A Zn atom (bonded to 4 O; 3.26 Å from the defect) at an O vacancy (charge 0; the missing O was bonded to 3 Ga; nearest metals Ga at 1.5 Å, Ga at 1.5 Å, Ga at 2.0 Å, Ga at 3.2 Å and Zn at 3.3 Å) in amorphous Ga-Zn oxide (Ga:Zn = 5:1) was studied in r2SCAN (remark: not checked against measurements; a learned potential made the glass; with the core hole its sign may differ), where its initial-state Zn 1s core-level binding energy shift relative to the Zn average in the defect-free film equals -0.20 eV and its initial-state zinc 1s core-electron binding energy minus that of the same atom without the defect equals -0.34 eV.
A Zn atom (bonded to 4 O; 2.34 Å from the defect) at interstitial H (charge +1; as a hydroxyl; nearest metals Zn at 2.3 Å, Zn at 2.3 Å, In at 2.5 Å, In at 2.6 Å and In at 2.7 Å) in amorphous In-Zn-O with In:Zn = 5:1 was studied in r2SCAN (remark: not checked against measurements; a learned potential made the glass; without the cell's charged background, about 0.2 eV higher per unit of positive charge; with the core hole its sign may differ), where its initial-state Zn 1s core-level binding energy shift relative to the Zn average in the defect-free film equals -0.06 eV and its initial-state zinc 1s core-electron binding energy minus that of the same atom without the defect equals 0.22 eV.